Computed values

Task: estimate the PBEsol result for Cu2Lu (space group Imma) (remark: not checked against measurements).
Answer: combined area of the spin-up and spin-down Fermi surfaces 25.5 Å⁻², ⟨vF⟩ 5.83 ×10⁵ m/s and DOS at EF 0.510 states/(eV atom)

Task: estimate the LAK result for Lu2Ni2Al (space group Immm) (remark: not checked against measurements).
Answer: combined area of the spin-up and spin-down Fermi surfaces 22.4 Å⁻², ⟨vF⟩ 5.43 ×10⁵ m/s and DOS at EF 0.494 states/(eV atom)

Q: What does PBEsol give for YCoSi2 (space group Cmcm) (remark: not checked against measurements)?
A: The combined area of the spin-up and spin-down Fermi surfaces is 24.7 Å⁻², the ⟨vF⟩ is 5.44 ×10⁵ m/s and the DOS at EF is 0.466 states/(eV atom).

Task: estimate the r2SCAN + spin-orbit coupling result for monoclinic cobalt monogermanide (remark: not checked against measurements).
Answer: combined area of the spin-up and spin-down Fermi surfaces 25.3 Å⁻², ⟨vF⟩ 4.77 ×10⁵ m/s and DOS at EF 0.479 states/(eV atom)